DFT results

At the PBE level, Sc$_{2}$GaN$_{3}$ (space group P$\bar{3}$m1) shows a formation energy from the elements of -1.25 eV per atom.
At the r2SCAN level, ScY (space group R$\bar{3}$m) (remark: doubtful: it includes the strain energy of another functional's geometry) shows a formation energy from the elements of 0.10 eV per atom.
According to PBEsol, Ruddlesden-Popper Ba$_{2}$ZrO$_{4}$ (space group I4/mmm) (remark: doubtful: it includes the strain energy of another functional's geometry) has a formation energy from the elements of -3.16 eV per atom.
According to LDA, Zn2SiGeN4 (space group Pc) has a formation energy from the elements of -0.86 eV per atom.
At the r2SCAN level, Pb$_{3}$HfNb$_{2}$O$_{9}$ (space group Cmmm) shows a formation energy from the elements of -2.41 eV per atom.
According to LDA, MgLiSn (space group F-43m) has a formation energy from the elements of -0.16 eV per atom.
According to MACE-MPA-0 (machine-learned potential), perovskite NaSbO3 (space group Pnma) (started as Pna21) has a formation energy from the elements of -1.72 eV per atom.
According to r2SCAN, zinc-blende Si$_{0.5}$Ge$_{0.5}$ has a formation energy from the elements of 0.02 eV per atom.
According to SevenNet-l3i5 (machine-learned potential), ScLuF6 (space group P2/m) has a formation energy from the elements of -4.02 eV per atom.
According to PW91, Ag$_{3}$Cu$_{2}$In (space group P$\bar{6}$m2) has a formation energy from the elements of 0.15 eV per atom.
At the SevenNet-l3i5 (machine-learned potential) level, ordered Al$_{0.5}$In$_{1.5}$O$_{3}$ (space group R3) shows a formation energy from the elements of -1.88 eV per atom.
At the PET-MAD-S 1.6 (machine-learned potential) level, WTi$_{3}$Si$_{4}$ (space group Pmm2) shows a formation energy from the elements of -0.35 eV per atom.
At the PBE level, ordered Ge$_{1.5}$Si$_{1.5}$N$_{4}$ (space group R$\bar{3}$m) shows a formation energy from the elements of -0.46 eV per atom.
At the PBEsol level, VPt$_{7}$Si$_{5}$Ge$_{3}$ (space group Pm) shows a formation energy from the elements of -0.59 eV per atom.
According to PET-OMAD-S (machine-learned potential), ordered MgSn$_{0.25}$Ge$_{0.25}$Si$_{0.5}$N$_{2}$ (space group P1) has a formation energy from the elements of -0.92 eV per atom.
At the PBEsol level, BaSrZrGeO$_{6}$ (space group F$\bar{4}$3m) shows a formation energy from the elements of -2.87 eV per atom.